{"formula": "KV5Se8", "sg": "Cm", "xc": "r2SCAN", "remark": "without LO-TO splitting", "top optical phonon [cm-1]": 307}
{"formula": "Mg2CdZn2Te5", "sg": "I-4m2", "xc": "r²SCAN + SOC", "undoped Seebeck coefficient (900 K) [μV/K]": -657}
{"formula": "Ag2CuPO4", "sg": "P1", "xc": "r2SCAN", "powder d [pm/V]": 60.4, "largest d with pump and harmonic polarised alike [pm/V]": 107, "Miller ratio [pm/V]": 1.084}
{"formula": "Ta3SBr7", "sg": "Cm", "case": "T/K = 300", "xc": "r²SCAN+rVV10", "frequency below which heat is carried in 100 nm grains (50%) [cm-1]": 42, "frequency below which heat is carried in 100 nm grains (90%) [cm-1]": 111}
{"formula": "cesium sulphate", "sg": "Pnma", "xc": "HSE06", "electronic permittivity": 2.42, "refractive index": 1.56, "birefringence": 0.006, "reflectance below the gap": 0.047, "electronic polarisability [Å³ per formula unit]": 10.9, "experiment": "refractive index = 1.5644 (orthorhombic)"}
{"formula": "Yb2Ge2O7", "sg": "Fd-3m", "case": "at 300 K", "xc": "r2SCAN", "median free path (heat carriers) [nm]": 54, "median speed (heat carriers) [km/s]": 3.6, "median lifetime (heat carriers) [ps]": 17}
{"formula": "La2N2Se", "sg": "C2/c", "xc": "r2SCAN", "rms displacement along one axis at 0 K (La) [Å]": 0.034, "rms displacement along one axis at 0 K (N) [Å]": 0.060, "rms displacement along one axis at 0 K (Se) [Å]": 0.041}
{"formula": "thortveitite-type cadmium diarsenate", "xc": "r2SCAN", "nearest neighbours (As–O) [Å]": 1.67, "nearest neighbours (Cd–O) [Å]": 2.24}